DFT results

Compound	Symmetry	Theory	Refractive index na at 589 nm	RI at 589 nm (along b)	Refractive index along the c axis at 589 nm
Sr₃CdO₄	#65	r2SCAN shifted to the HSE06 gap	1.97	1.98	1.99